PET-MAD-S 1.6 (machine-learned potential) run on ordered In0.25Ga0.75Sb in P-4m2 finished: incompressibility = 46 GPa
r²SCAN run on BST50 in Fm-3m, -0.5% strain applied along the [110] axis finished: strain energy Es = 0.355 meV per atom, uniaxial stress (tension positive) = -1.522 GPa
r²SCAN+rVV10 run on Sb6TeSe5 in P3m1, using the Bi6TeSe5 cell parameters (remark: doubtful: so small a gap may close between the k-points) finished: computed Eg = 0.09 eV
GGA-PBE run on CaMnBi2 in I-4m2, +1.5% uniaxial strain along [100] (remark: doubtful) finished: N(E) within ~0.2 eV of EF = 0.230 states/eV per atom
r²SCAN+D3(BJ) run on ordered Sb2S1.5Se1.5 in P21/m, under biaxial strain of -1% in the (001) plane finished: mh* (harmonic average over directions) = 0.724 m₀, strain energy Es = 1.387 meV per atom, mean in-plane stress σ∥ (positive = tensile) = -0.818 GPa
PET-MAD-S 1.6 (machine-learned potential) run on Sc4AlN5 in R-3m finished: incompressibility = 210 GPa
GGA-PBEsol run on ordered Hf0.5Zr0.5O2 in Pc, under biaxial strain of -2.4% in the (001) plane (remark: without LO-TO splitting) finished: highest phonon wavenumber at q = 0 (without LO–TO splitting) = 744 1/cm
GGA-PBE run on AuPdSn2 in P-3m1 finished: enthalpy of formation = -0.36 eV per atom
GGA-PBE run on Si2SeCTe5 in P3m1 (remark: doubtful: the average over energy may be far from the value at the Fermi level itself, and can even change the other way) finished: N(E) within ~0.2 eV of EF = 0.146 states/eV per atom
GGA-PBE run on BaSrHf2O6 in P4/mmm, +1% strain applied along the [001] axis finished: strain energy Es = 1.196 meV per atom, uniaxial stress (tension positive) = 2.815 GPa
LDA run on Ta2NbVO10 in Pm finished: average volume per atom = 11.5 Å^3/atom
HSE06+D3(BJ)-ATM run on LaF3 in Pnma, +1% uniaxial strain along [100] finished: computed Eg = 9.59 eV; vs expt.: unstrained LaF3 (P-3c1): band gap 9.7 eV